DFT results

Calculations on the reaction O-H* + Hf(NMe2)4 → O-Hf(NMe2)3* + HNMe2 (Hf(NMe2)4 = tetrakis(dimethylamido)hafnium) at a full inhibitor layer of bis(dimethylamino)dimethylsilane (bound by SiMe2(NMe2)2 + H* → SiC4H12N* + C2H7N; 2.1 per nm²), less one molecule per cell, on amorphous SiO2 with 4.1×10¹⁴ OH/cm² (1.45 nm² surface unit cell, gas-phase pressure of 10 Pa) with transition-state theory on HSE06-D3(BJ)//r²SCAN+rVV10 (remark: not checked against measurements; from a constrained structure, not a true saddle; one patch of a glass that a learned potential made; the reference layer relaxed to a lower form; the slab has a lower form; with estimated vibrations) yield an activation energy of the reaction from the adsorbed state, from the local Arrhenius slope at 250 °C of 0.24 eV, a decadic logarithm of the rate coefficient in s⁻¹ for reaction out of the adsorbed state at 250 °C of 7.6, a log10(k_rev/s⁻¹) at 250 °C of 0.8 and a decadic logarithm of the reaction probability per incident molecule at 250 °C of -3.8. With transition-state theory on ωB97M-V//r²SCAN+rVV10, we obtain for the reaction Ru(chd)(CO)3 → Ru(chd)(CO)2* + CO (Ru(chd)(CO)3 = tricarbonyl(1,3-cyclohexadiene)ruthenium) on β-Si3N4(0001) with 6.0 OH/nm² and 6.0 NH/nm² (1.50 nm² surface unit cell, gas-phase pressure of 10 Pa) (remark: r2SCAN+rVV10 missed its lab check on sticking probabilities; the slab has a lower form) an activation energy of the reaction from the adsorbed state, from the local Arrhenius slope at 250 °C of 1.43 eV, a decadic logarithm of the rate coefficient in s⁻¹ for reaction out of the adsorbed state at 250 °C of -0.6, a log10(k_rev/s⁻¹) at 250 °C of 9.1 and a decadic logarithm of the reaction probability per incident molecule at 250 °C of -12.7.